Computed values

* the gas-phase dissociative ionization e⁻ + Hf(NMe2)3(OSiH3) → Hf(NMe2)2(OSiH3) + NMe2⁺ (rearranged) + 2 e⁻: PBE0-D3(BJ)//ωB97X-D3(BJ) (remark: not checked against measurements) thermodynamic threshold (T = 0 K) 9.83 eV
* Ge(110), with one H on each top Ge atom, etch step (*Ge)(*GeH)Ge(OH)2 + HF(g) → (*Ge)GeF(OH)2 + *GeH2 (HF breaking the Ge-Ge chain bond; once the site has reacted with 1 H2O), 1.36 nm² cell: r²SCAN+rVV10 Ge-F distance at the transition state (a bond that the reaction forms) 2.07 Å, Ge-H distance at the transition state (a bond that the reaction forms) 1.81 Å, scissile F–H bond length in the transition structure 1.16 angstrom, TS bond distance of the Ge–Ge bond cleaved in the reaction 3.11 angstrom, lower-bound value of the transition structure's imaginary frequency 647 1/cm
* adsorbate-free Co(0001), reaction WCl5 → WCl4* + Cl* (dissociative adsorption), lateral cell area of 0.84 nm²: r²SCAN+rVV10 zero-point vibrational contribution to the energy of the activated complex, relative to the separated reactants 0.01 eV
* zinc-blende silicon carbide, Co incorporated on the Si sublattice (Co_Si), 3C polytype, charge -1, spin 2, about D2d symmetry, nucleus: Co with 4 C at 1.99 Å, part of the defect and with the most spin: HSE (remark: not checked against measurements) ⁵⁹Co nuclear quadrupole coupling constant 185 MHz, EFG asymmetry parameter η 0.00
* diamond cubic Si (space group Fd-3m), Te on Si's site next to Zn on Si's site, charge 0, atom: Te with 3 Si at 2.59 Å and 1 Zn at 2.67 Å, part of the defect: PBEsol ΔSCF on r²SCAN geometries (remark: such values missed their lab check, which had only other elements; one k-point can split like atoms by about 0.3 eV) Te 3d XPS chemical shift vs. Te on the Si site (q = +2) -0.92 eV
* amorphous indium gallium oxide with an atomic In:Ga ratio of 1:2, O atom (neighbours Ga at 1.81 Å (which has 4 O), In at 2.08 Å (5 O), In at 2.26 Å (5 O); 2.54 Å from the defect) at an O vacancy (charge 0; the missing O was bonded to 2 In and 1 Ga; nearest metals Ga at 1.5 Å, In at 1.8 Å, In at 2.3 Å, Ga at 3.4 Å and Ga at 3.4 Å): r²SCAN (remark: not checked against measurements; a learned potential made the glass; with the core hole its sign may differ) initial-state oxygen 1s core-electron binding energy minus its mean value in the film without defects -0.10 eV, initial-state O 1s core-level binding energy shift relative to the same atom in the defect-free structure 0.40 eV
* an intermediate of the gas-phase protolysis RhF6 + HCl → RhClF5 + HF, quartet, whose only reacting bonds are the old Rh-F and the new H-F: PW6B95-D3(BJ)//ωB97X-D3(BJ) (remark: not checked against measurements) ΔH_298 with respect to the isolated reactants -69.7 kJ/mol
* single H atom interacting with a perfect free-standing monolayer of 1H-MoS₂: r²SCAN+rVV10 (remark: r2SCAN+rVV10 missed the one such barrier measured) energy at the translocation transition state referenced to the gas-phase atom 0.22 eV, saddle-point energy for passage through the sheet, referenced to ½ H₂ 2.55 eV
* reaction Al(C2H5)2(dmap)* → Al(C2H5)2* + dmap* on Al/Cu-terminated θ-CuAl2(101), dmap: 1-dimethylamino-2-propoxide: RPBE//rev-vdW-DF2 energy barrier for the surface reaction from the adsorbed initial state 0.75 eV, ETS relative to the gas-phase reactant 0.80 eV
* amorphous indium zinc oxide with an atomic In:Zn ratio of 1:5, O atom (bonded to 4 Zn; 3.23 Å from the defect) at interstitial H (charge +1; as a hydroxyl; nearest metals Zn at 2.2 Å, Zn at 2.3 Å, Zn at 2.5 Å, Zn at 2.8 Å and Zn at 2.9 Å): HSE06 on r²SCAN geometries (remark: such values missed their lab check; a learned potential made the glass) ¹⁷O NMR quadrupolar coupling parameter C_Q -1.71 MHz
* reaction Ru(CH2CHCHCH2)(PhEt)* + O* → Ru(PhEt)* + CH2CHCHCH2O* on Ru(0001) precovered with 7.5 O per nm², 1.59 nm² cell, PhEt: ethylbenzene: r²SCAN+rVV10//rev-vdW-DF2 (remark: the same calculation in rev-vdW-DF2 missed its lab check on clean surfaces' barriers; an adsorbate's ring lies on the surface, and has nearly left its metal; an adsorbed state may be short-lived; the barrier may be far too high, as the path may not begin at the reactant's lowest pose; only an estimate, as no saddle converged) ETS − EIS, with the reactants adsorbed separately as the initial state 2.00 eV
* adsorbate-free Ta(110), surface Ta atom (bonded to 10 Ta, and to O of the adsorbate; 0.1 Å above the adsorbate-free surface's top heavy atom) beside reacted AlMe2(OiPr) (split into C5H12AlO (on Ta) and H (on Ta)), surface concentration Γ = 0.81 nm⁻²: RPBE ΔSCF on r²SCAN+rVV10 geometries (remark: its lab check passed, but had no case like this; other products may be lower) Ta 4f7/2 core-level binding energy (CLBE, Fermi-level reference, aligned to one measured peak) 22.08 eV, ΔBE(Ta 4f7/2) vs. the substrate peak 0.52 eV
* NH-terminated TiN(111) with NH at every N site of the next layer, reaction N-TiCl3* + N2H4 → N-TiCl2(NHNH2)* + HCl (co-reactant's ligand exchange; following N-H* + TiCl4 → N-TiCl3* + HCl; the grafted Ti is bonded to one N and two NH of the surface), lateral cell area of 0.93 nm²: rev-vdW-DF2//r²SCAN+rVV10 (remark: r2SCAN+rVV10 missed its lab check on barriers) surface reaction barrier from the adsorbed reactant, E_act 1.54 eV, transition-state energy relative to the separated reactants 0.58 eV, reverse activation barrier with an intermediate as starting state 0.07 eV, energetic span of the reaction path, desorption included (largest rise from any state to a later one) 1.87 eV
* single Ag interstitial in silicon-rich amorphous SiN:H with 13% H content, charge -1, Fermi level at the gap centre, ⟨lowest-energy site⟩ averaged over the simulation cells: HSE06 on r²SCAN geometries (remark: not checked against measurements; the glass is a bond-switching model) solution energy relative to a free Ag atom -0.63 eV
* monoclinic zirconium dioxide (space group No. 14), Nb–Sc defect pair (Nb_Zr–Sc_Zr), charge -1, spin 1/2, about C1 symmetry, nucleus: Zr with 7 O at 2.04 to 2.29 Å, 3.41 Å from the atom with the most spin: r²SCAN on HSE06 geometries (remark: hardly checked against measurements for such a metal; the isotropic part is numerically unsure by about 3 MHz; the isotropic part lacks core polarization; in a test radical the isotropic part was over 25% off the all-electron value) isotropic component of the ⁹¹Zr hyperfine tensor -12.9 MHz
* the reaction MoCl4* → MoCl3* + Cl* on Mo(321) precovered with 5.4 Al per nm², 1.11 nm² cell: harmonic transition-state theory on r²SCAN+rVV10//rev-vdW-DF2 (remark: the same calculation in rev-vdW-DF2 missed its lab check on clean surfaces' barriers; it may split as it lands; may be too fast, as any rise to the separated fragments isn't counted) log10 of the forward rate constant in s⁻¹ at 200 °C 11.8, log10 of the forward rate constant in s⁻¹ at 300 °C 12.1, log10 of the forward rate constant in s⁻¹ at 400 °C 12.3
* an As vacancy near the interface of pseudomorphic In0.5Ga0.5P on GaAs(001), 7.7 Å into the GaAs from interface 1, at a site bonded to 4 Ga: r²SCAN (remark: one site in one model; shallow levels aren't counted; the defect moves or rebonds away from this site) stable charge state q at EF = EV (GaAs) 1 e, q (EF at GaAs CBM) -3 e
* a-InGaZnO₄ terminated by OH at an areal density of 6.9 nm⁻², band of the symmetric C-H stretch of CH3 bonded to Ga (one mode per cell) at the reacting site after the step O-GaMe2* + H2O → O-GaMe(OH)* + CH4 (earlier: GaMe3 binds at O-H and loses Me as CH4), A_cell = 1.2 nm²: r²SCAN+rVV10 (remark: such values missed their lab check in r2SCAN+rVV10; one small patch, and a learned potential made the glass; the product may have lower forms) harmonic vibrational wavenumber ν̃ 3035 1/cm, anharmonic wavenumber ν̃_anh (Morse approximation) 2908 1/cm, harmonic wavenumber with deuterium substituted for hydrogen 2176 1/cm
* rhodium metal (Rh) (space group No. 225), cleavage through a sheet of Co on Rh sites in the (111) plane, Co areal density 4.0 nm⁻², i.e. 1 per 4 in-plane primitive cells, uncharged cell, interlayer spacing 2.19 Å at the cut: r²SCAN+rVV10 on r²SCAN geometries (remark: not checked against measurements; r2SCAN probably overstates the clean faces' magnetism) change in rigid work of separation per Co atom relative to the pure crystal -0.10 eV, σ_max of the rigid traction–separation curve (estimated at the r²SCAN peak position) 36.4 GPa, peak traction change Δσ_max/σ_max,0 relative to the pure crystal (estimated at the r²SCAN peak opening) -1.8 %
* hydroxyl-terminated α-Al₂O₃(0001) at a bridging OH coverage of 15.3 nm⁻², surface O atom (bonded to H and 2 Al, and to W of the adsorbate; donating 2 H bonds to O; 0.1 Å below the adsorbate-free surface's top heavy atom; one of 2 alike) beside the adsorbed product of the step O-WCl4* + H2O → O-WCl3(OH)* + HCl (earlier: WCl5 binds at O-H and loses Cl as HCl), surface concentration Γ = 0.73 nm⁻²: r²SCAN ΔSCF on r²SCAN+rVV10 geometries (remark: its lab check passed, but had no case like this; the product may have lower forms) O 1s BE (vs. E_vac of the adsorbate-free surface, one-point calibration to experiment) 535.91 eV, ΔBE(O 1s) vs. the substrate peak 1.67 eV, ΔBE_initial(O 1s) vs. substrate peak 1.48 eV, final-state contribution to the O 1s core-level shift relative to the substrate peak 0.19 eV
* ordered Hf₀.₅Zr₀.₅O₂ (space group No. 7), W–Y defect pair (W_Hf–Y_Zr), atomically ordered alloy, global-minimum geometry for each charge state q: DD-r²SCAN (remark: the supercell may bias an open shell's anisotropy; not checked against measurements) change in formation energy per unit tensile biaxial strain in the (001) plane for charge state -1 with the Fermi level at the valence band maximum -66 meV/%, strain sensitivity of the charged-state formation energy at the VBM, q = -1, uniaxial tensile stress along [100], signed per unit tensile strain 14 meV/%
* In–P bond cleavage in In(OH)₂(H₂O)-PH₂ (a cluster model of InP) by HF in aqueous solution, no additional explicit H2O molecules, 1 mol/L etchant, path in which the incoming group first binds to the metal: r²SCAN-D4/SMD//B3LYP-D4 (remark: this method missed its lab check; the change with temperature is unreliable; the metal has fewer neighbors than in many solids, so may react far more easily than its film; the metal may hold too few waters; ωB97M-V's barriers on metals are below measured ones) lg(k/s⁻¹) per bond from Eyring theory at 80 °C and c(etchant) = 1 mol/L -1.5
* interstitial C near the SiO₂ interfaces with the +c and −c polar faces of 4H-SiC (interface model 3), d = 4.9 Å into a-SiO₂, interface 1 (4H-SiC Si face, (0001)), 1O+1Si bonded at charge +2, 1O+2Si bonded at charge -1: HISS (remark: one site in one model; includes a wider rearrangement of the stack; the same calculation in HSE06 missed its lab check) trap energy ET − EV for the 0/-1 transition, with EV of 4H-SiC 2.92 eV
* hydroxylated (0001) surface of wurtzite ZnO with 5.6 bridging OH groups per nm², surface O atom (bonded to H and Zn; accepting 2 H bonds from O; 0.6 Å above the adsorbate-free surface's top heavy atom) beside intact adsorbed HCOOH, surface concentration Γ = 0.92 nm⁻²: r²SCAN ΔSCF on r²SCAN+rVV10 geometries (remark: the slab has an unscreened polarization field; at best metastable, as a reacted form is lower; a bond of the surface opens) final-state contribution to the O 1s core-level shift relative to the substrate peak 1.33 eV
* monoclinic hafnia (space group No. 14), Ba–Li defect pair (Ba_Hf–Liᵢ), energetically preferred configuration in each charge state: r²SCAN (remark: not checked against measurements) lowest principal value of the elastic dipole tensor for q = -1, EF = E_VBM (positive = expansive) 26.8 eV, middle principal elastic dipole moment at charge -1, Fermi level at VBM (sign convention: positive expands the crystal) 32.9 eV, largest eigenvalue of the defect force-dipole tensor at charge -1, with the Fermi level at the valence band edge (positive when the defect expands the lattice) 40.6 eV
* decomposition of SiH₃CH₃* to SiH₂CH₃* + H* over silicon-terminated NbSi₂(101̄2) with preadsorbed iodine (5.2 atoms/nm²), lateral cell area: 1.53 nm²: r²SCAN+rVV10//rev-vdW-DF2 (remark: the same calculation in rev-vdW-DF2 missed its lab check on clean surfaces' barriers; the surface itself rearranges; the layer rearranges into a higher form than its reference, and a lower one may exist; any barrier to entering the layer is left out) ETS relative to the gas-phase reactant -0.40 eV
* InSb (F-43m) with Hg on 3.12% of the In sites (4.5×10²⁰ cm⁻³), periodic array of neutral dopants, at the undoped r2SCAN+rVV10 lattice: r²SCAN (remark: the same calculation in HSE06 missed its lab check) SOC correction to m*_opt for the undoped host with rigid bands filled to the same hole density 25 %
* aqueous-phase reaction of HF plus H₃O⁺ with the yttrium silicate model cluster Y(OH)₂(H₂O)–OSi(OH)₃ that breaks the Y–O bond, route starting with metal binding of the new group, in 1 M pre-associated etchant with 3 extra explicit solvent waters: ωB97M-V/SMD//B3LYP-D4 (remark: this method missed its lab check; the change with temperature is unreliable; the metal has fewer neighbors than in many solids, so may react far more easily than its film; the metal may hold too few waters; ωB97M-V's barriers on metals are below measured ones; forms with a further bridge, which can be much lower, were left out) Gibbs free energy of activation ΔG‡ at 80 °C for the greatest climb from the reactants or any previously reached minimum 47.6 kJ/mol, log10 of the reaction rate per bond in 1/s from the Eyring equation at 80 °C with the preassociated etchant complex at 1 M 5.8
* α-cristobalite SiO2(101) with 4.9 single silanols per nm², band of the skeletal bend at Al bonded to C and three O (mixed with the rock of CH3 bonded to C; one mode per cell) at the reacting site after the step O-SiMe3* + [AlMe2(OiPr)]2 → O-Al2Me3(OiPr)2* + SiMe4 (earlier: SiMe3(NMe2) binds at O-H and loses NMe2 as HNMe2), 1.6 nm² cell: rev-vdW-DF2 (remark: such values missed their lab check in r2SCAN+rVV10; the product may have lower forms; less sure, as it couples to atoms that were held) harmonic vibrational wavenumber ν̃ 333 1/cm
* an As vacancy near the interface of Al2O3 on In-terminated InAs(001), 5.1 Å into the InAs from interface 1, the upper cation-terminated (001) face of InAs against Al2O3, at a site bonded to 4 In: HSE (remark: one site in one model; one charge is only metastable; this method missed its lab check) thermodynamic transition level ε(+1/-1) relative to the valence band maximum of amorphous Al₂O₃ 3.01 eV, CTL (+1/-1) depth below the a-Al₂O₃ CBM 2.43 eV, (0/-1) charge transition level above the VBM of InAs 0.55 eV, (0/-1) charge transition level below the CBM of InAs -0.31 eV, thermodynamic transition level ε(0/-1) relative to the valence band maximum of amorphous Al₂O₃ 2.91 eV, CTL (0/-1) depth below the a-Al₂O₃ CBM 2.53 eV
* rhombohedral LAO, F incorporated on the O sublattice (F_O): r²SCAN dNN(F–Al) at q = +1 2.01 angstrom, off-centre displacement of the F atom at charge +1 0.01 angstrom
* the reaction CHCHCCHCHCHC* → CCHCHCHC* + C2H2* on Pt(111): RPBE//rev-vdW-DF2 energy barrier for the surface reaction from the adsorbed initial state 1.25 eV